We ran PBE on VTiO4 (Cm) and found that its formation energy is -2.7 eV/atom. We ran PBEsol on the (0001) surface of β-Ge3N4 (P63/m) (4.6 Å film) and found that its mean distance to the nearest neighbour is 1.788 Å, its distance between the film's outermost nuclei is 3.838 Å and its shortest distance between two atoms is 1.731 Å. We ran r2SCAN on a neutral Pb vacancy in Pb2SSe (R-3m) (28-atom cell, from the pure elements) (remark: doubtful: it includes the strain energy of another functional's geometry) and found that its formation energy is 2.7 eV. We ran vdW-DF on SnHfS4(110) (Imma) (5.1 Å film) and found that its theoretical band gap is 1.1 eV. When a (111) slab of In (indium) (about 9 Å thick, with W for the outermost In) is calculated with PBE, the density of states within about 0.2 eV of the Fermi level is 1.315 states/eV per atom. When an ultrathin sheet of 2H-WSSe (P63mc) (1 layer) is calculated with r2SCAN+rVV10, the hole mass (harmonic mean over directions) is 0.455 m_e. When the (11-20) surface of TiP-type HfP (P63/mmc) (9.1 Å film) is calculated with PBEsol, the work function is 4.0 eV. We ran vdW-DF-cx on Hg2Y2Cs2SeS5 (Amm2) and found that its formation energy is -1.6 eV/atom. When Ga substituting for Al (next to 8 Al and 4 Cu) in CuAl3 (C2/m) (5.56% Ga) is calculated with PBEsol, the density of states within about 0.4 eV of the Fermi level is 0.340 states/eV per atom. When B substituting for C (site 1 of 2) in Si5C2Ge3 (Cm) (1 in 6) is calculated with LDA, the density of states within about 0.4 eV of the Fermi level is 0.126 states/eV per atom. When a sheet of epsilon-InSe (P-6m2) (3 layers) is calculated with PET-OMat-S+D3(BJ) (machine-learned potential), the cleavage energy is 0.3 J/m2. We ran BLYP on Zn2SO (P-4m2) and found that its theoretical band gap is 0.6 eV. As measured, ZnO0.5S0.5 (alloy) has a band gap of 2.6 eV (film).